Computed values

orthorhombic GaAu [No. 62], (110)-oriented surface, film thickness 6.2 Å by HSE => DOS within ~0.2 eV of E$_{F}$ 0.235 states/eV per atom
tetragonal manganese disilicide (MnSi$_{2}$) [No. 139] by HISS => DOS within ~0.2 eV of E$_{F}$ 0.126 states/eV per atom, spin polarization near E$_{F}$ 88.33 %, largest single-site spin moment (m$_{max}$) 1.420 μB
hexagonal PtTe [No. 194], (10-10)-oriented surface, film thickness 11.0 Å by r²SCAN => DOS within ~0.2 eV of E$_{F}$ 0.514 states/eV per atom
tetragonal PdRu$_{2}$Hf$_{3}$ [No. 123] by r2SCAN+SOC => DOS within ~0.2 eV of E$_{F}$ 0.571 states/eV per atom
Cr2Fe [Fmmm], (010) surface, 9.7 Å film by r²SCAN (remark: doubtful: the cells may be in different spin or electronic states, so their differences needn't come from the stated change) => DOS within ~0.2 eV of E$_{F}$ 0.855 states/eV per atom, spin polarization near E$_{F}$ -7.75 %, largest single-site spin moment (m$_{max}$) 2.724 μB
orthorhombic Ir$_{2}$ZrSi [No. 63], (001)-oriented surface, film thickness 13.8 Å by r²SCAN => DOS within ~0.2 eV of E$_{F}$ 0.640 states/eV per atom
monoclinic Ti$_{2}$Se [No. 12], (100)-oriented surface, film thickness 6.9 Å by GGA-PBEsol => DOS within ~0.2 eV of E$_{F}$ 1.358 states/eV per atom
tetragonal NiRh$_{4}$Ir$_{4}$ [No. 139] by r²SCAN => DOS within ~0.2 eV of E$_{F}$ 1.205 states/eV per atom
tetragonal Cr$_{4}$Mo [No. 87], (100)-oriented surface, film thickness 6.5 Å by HSE => DOS within ~0.2 eV of E$_{F}$ 0.774 states/eV per atom
monoclinic Ag$_{2}$Mn$_{2}$AsS$_{6}$ [No. 12], (110)-oriented surface, film thickness 5.1 Å by r²SCAN (remark: not the ground state) => DOS within ~0.2 eV of E$_{F}$ 0.537 states/eV per atom, spin polarization near E$_{F}$ 60.56 %, largest single-site spin moment (m$_{max}$) 3.705 μB
cubic IrCrVSi [No. 216], (110)-oriented surface, film thickness 4.1 Å by r2SCAN+SOC (remark: doubtful) => DOS within ~0.2 eV of E$_{F}$ 0.605 states/eV per atom, largest single-site spin moment (m$_{max}$) 3.109 μB, magnitude of the largest atomic orbital magnetic moment 0.040 μB
tetragonal CuAg$_{4}$La$_{5}$ [No. 123] by BEEF-vdW => DOS within ~0.2 eV of E$_{F}$ 1.153 states/eV per atom
hexagonal Ni$_{2}$W [No. 191], (10-10)-oriented surface, film thickness 10.5 Å by BEEF-vdW => DOS within ~0.2 eV of E$_{F}$ 1.005 states/eV per atom
tetragonal Pd$_{8}$Cr [No. 139], (100)-oriented surface, film thickness 16.4 Å by HSE (remark: not the ground state) => DOS within ~0.2 eV of E$_{F}$ 0.543 states/eV per atom, spin polarization near E$_{F}$ 56.30 %, largest single-site spin moment (m$_{max}$) 3.576 μB
monoclinic PtTeSe$_{4}$ [No. 12] by OFR2 => DOS within ~0.2 eV of E$_{F}$ 0.378 states/eV per atom
cubic AlNiRuMg [No. 216] by r²SCAN => DOS within ~0.2 eV of E$_{F}$ 0.363 states/eV per atom, mean magnitude of the group velocity on the Fermi surface 6.441 10⁵ m/s
VMo4 [C2/m], (010) surface, 6.6 Å film by HSE => DOS within ~0.2 eV of E$_{F}$ 0.772 states/eV per atom
tetragonal Mn$_{5}$V$_{4}$Nb [No. 123], (101)-oriented surface, film thickness 8.5 Å by HSEsol => DOS within ~0.2 eV of E$_{F}$ 0.415 states/eV per atom
Y3MnAl3Ge2 [P-62m], (10-10) surface, 11.9 Å film by HSE (remark: not the ground state) => DOS within ~0.2 eV of E$_{F}$ 0.338 states/eV per atom, spin polarization near E$_{F}$ -35.00 %, largest single-site spin moment (m$_{max}$) 3.757 μB
rhombohedral Ga$_{4}$Co$_{3}$ [No. 166], (0001)-oriented surface, film thickness 19.2 Å by HSE => DOS within ~0.2 eV of E$_{F}$ 0.451 states/eV per atom
GaInAu$_{3}$Sb, slab cut parallel to the (100) plane, thickness t ≈ 8 Å (ordered-cell indices), Pb substitution at the outermost In sites by GGA-PBEsol => DOS within ~0.2 eV of E$_{F}$ 0.366 states/eV per atom
trigonal ordered Sn$_{0.5}$Ge$_{1.5}$C [No. 156], (11-20)-oriented surface, film thickness 7.2 Å by r2SCAN+D3(BJ)+SOC => DOS within ~0.2 eV of E$_{F}$ 0.280 states/eV per atom
tetragonal Co$_{5}$Fe [No. 123], (110)-oriented surface, film thickness 6.9 Å by vdW-DF-C09 => DOS within ~0.2 eV of E$_{F}$ 1.268 states/eV per atom, spin polarization near E$_{F}$ -67.92 %, largest single-site spin moment (m$_{max}$) 2.892 μB
monoclinic TaHf$_{2}$S$_{5}$Te [No. 8], atomically thin sheet, 1L by HSEsol => DOS within ~0.2 eV of E$_{F}$ 0.279 states/eV per atom